DFT results

formula  symmetry  system  functional  remark  result  experiment
A15 Zr3Au  -  neutral Au(Zr) center, cell size N_atoms = 32  DFT (r2SCAN)  -  average DOS within approximately ±0.4 eV of the Fermi level 0.882 states/eV per atom  -
SrMoNiP2  I-4m2, #119  (100) surface, film 7.8 angstroms in thickness  DFT (PBEsol)  -  surface energy γ 1.47 J m⁻²  -
Ca2Mg2Cu  R-3m  (11-20) surface, 10.4 Å film  hybrid DFT (HSE06)  -  average DOS within approximately ±0.2 eV of the Fermi level 0.615 states/eV per atom  -
Sc5CuS8  F-43m, #216  -  hybrid DFT (HSE06)  -  cell length a 10.60 angstrom; theoretical density 3.040 g/cm^3; mean nearest-neighbor separation 2.451 angstrom; average bond length from S to its 4 closest atoms 2.542 angstrom  -
V2Pt3  I4/mmm, #139  Ir(Pt) center (next to 8 Pt and 4 V), 1 in every 15 substituted  DFT (r2SCAN)  -  cell length a 2.711 angstrom; lattice parameter c 19.36 angstrom; mean dopant-site bond length (CN = 12) 2.738 angstrom; volumetric strain based on volume per atom -0.234 %  -
InGa5P3Sb3  P1  neutral In interstitial, 24-atom cell, from the pure elements  SCAN  doubtful: it includes the strain energy of another functional's geometry  E_form 2.19 eV  -
SrAl2As2  R-3m, #166  Ge(Al) center, 1 in every 14 substituted  DFT (r2SCAN)  -  calculated gap between the highest occupied and lowest unoccupied levels 0.018 eV  -
InMnI3  C2/m, #12  (110) surface, film 8.5 angstroms in thickness  DFT (PBEsol)  not the ground state  ionization energy 5.68 eV  -
MgCu2SnSe4  Pmn21, #31  -  r2SCAN+rVV10  -  hole effective mass (harmonic mean over directions) 0.233 m_0  -
Sc4CNS2  P2/m  -  DFT-LDA  -  average DOS within approximately ±0.4 eV of the Fermi level 0.255 states/eV per atom  -
ZnMnSiO5  P-1  Ta substituting for Mn (site 1 of 2), 1 in 4  hybrid DFT (HSE06)  not the ground state  total spin magnetic moment of the cell 10 μ_B  -
CaTi2In4  I4/mmm, #139  -  DFT (PBEsol)  -  average DOS within approximately ±0.4 eV of the Fermi level 0.837 states/eV per atom; VRH shear modulus G 43.67 GPa; Young's modulus (Voigt–Reuss–Hill average) 110.1 GPa; elastic stiffness coefficient c11 118.4 GPa; elastic stiffness coefficient c12 63.86 GPa; elastic stiffness coefficient c13 51.71 GPa  -
Zr6CN3  C2, #5  -  AM05  doubtful: it includes the strain energy of another functional's geometry  mixing energy relative to Zr3N2 and Zr3C2 in the Immm structure -18.96 meV/atom  -
Ni2In3  P-3m1, #164  -  HSE12s  -  average DOS within approximately ±0.4 eV of the Fermi level 0.270 states/eV per atom  -
Mn2Ir2Ni5  C2/m, #12  -  DFT (PBEsol)  -  E_form -0.05 eV per atom  -
Hf2NbPd9  P4/mmm  neutral Nb-on-Pd antisite (site 2 of 4), 24-atom cell, from the pure elements  DFT (r2SCAN)  -  E_form 1.94 eV  -
ordered Sn0.75Si0.25O2  P3m1, #156  -  EV93  -  hole effective mass (harmonic mean over directions) 3.187 m_0  -
Hf2ZrTiN4  P3m1  -  DFT (r2SCAN)  -  E_form -1.83 eV per atom  -
Rb2MnI6  Fm-3m, #225  (111) surface, film 12.8 angstroms in thickness  hybrid DFT (HSE06)  -  ionization energy 6.04 eV  -
Sr2Ti2O5  P4/mmm, #123  neutral V(O) center (site 1 of 2), 36-atom host supercell, chemical potentials taken from the elemental phases  WC  doubtful: it includes the strain energy of another functional's geometry  E_form 5.53 eV  -
Co21Ga2B6  Fm-3m, #225  -  DFT (r2SCAN)  -  average DOS within approximately ±0.4 eV of the Fermi level 0.934 states/eV per atom; spin polarisation near the Fermi level -59.83 %; largest atomic spin magnetic moment 2.076 μ_B  -
D03 Fe3Ge  -  Pt(Fe) center (next to 8 Fe), x_Pt = 4.17%  PBEsol+DMFT  -  largest long-lived d-shell local moment in the paramagnetic state 2.351 μ_B; max. d-shell μ_inst 2.611 μ_B  -
TiMnS4  P2/m, #10  -  hybrid DFT (HSE06)  -  net spin moment 0.50 μB/atom  -
LaIrSb  P31m, #157  neutral V(Ir) center (next to 6 La and 3 Sb), cell size N_atoms = 27  DFT (PBEsol)  -  average DOS within approximately ±0.4 eV of the Fermi level 0.499 states/eV per atom  -
L12 Pt3Sn  Pm-3m  Be substituting for Pt, 4.17% Be  v2-sregTM  -  average DOS within approximately ±0.4 eV of the Fermi level 0.315 states/eV per atom  -
Co2NiGa3  P4/mmm, #123  (110) surface, film 3.9 angstroms in thickness  HISS  -  net spin moment 0.56 μB/atom  -
Pt5NiGeSi2  Cm, #8  neutral V(Pt) center (11-fold site), cell size N_atoms = 27  HSE12s  -  average DOS within approximately ±0.4 eV of the Fermi level 0.172 states/eV per atom  -
UCoP2  P4/nmm  (100) surface, 7.3 Å film  DFT (PBEsol)  -  surface energy γ 1.78 J m⁻²  -
Sc3GeN  P4/mbm, #127  -  optB88-vdW  -  average DOS within approximately ±0.2 eV of the Fermi level 0.852 states/eV per atom  -
LaNb26C27  Fm-3m, #225  -  r2SCAN+D3(BJ)-ATM+SOC  -  average DOS within approximately ±0.4 eV of the Fermi level 0.356 states/eV per atom  -
Sc2HfZr5N8  I4/mmm, #139  -  DFT (r2SCAN)  -  E_form -2.08 eV per atom  -
chalcopyrite CdSnAs2  -  -  DFT (r2SCAN)  -  E_form -0.21 eV per atom  formation enthalpy -60.7 kJ/mol